First-principles data

HSE03 predicts that ScZrRuFe in F-43m has a N(E) within ~0.2 eV of EF of 0.392 states/eV per atom and an average Fermi velocity of 7.042 10⁵ m/s. r²SCAN predicts that a (001) slab of strontium palladium silicide SrPd4Si2 in P4_2/mnm, #136 (d_slab = 5.6 Å) has a N(E) within ~0.2 eV of EF of 0.370 states/eV per atom. LDA gives a (101) slab of TaCo4Al5 intermetallic in P4/mmm, #123 (d_slab = 8.3 Å) a N(E) within ~0.2 eV of EF of 0.705 states/eV per atom. HSE06 predicts that ScZrIn intermetallic in I4mm, #107 has a N(E) within ~0.2 eV of EF of 0.513 states/eV per atom and an average Fermi velocity of 4.489 10⁵ m/s. HSE06 gives the (010) surface of Y6AuSe5 in C2/m (18.2 Å film) a N(E) within ~0.2 eV of EF of 0.305 states/eV per atom. r²SCAN predicts that a (110) slab of TiRuRhZn intermetallic (ca. 8 Å thick, outermost rhodium exchanged for iridium) has a N(E) within ~0.2 eV of EF of 0.580 states/eV per atom. r2SCAN+SOC predicts that Mg4La2IrRh in Amm2 has a N(E) within ~0.2 eV of EF of 0.657 states/eV per atom. r2SCAN+SOC predicts that the (110) surface of YScIrZn in F-43m (7.1 Å film) has a N(E) within ~0.2 eV of EF of 0.695 states/eV per atom.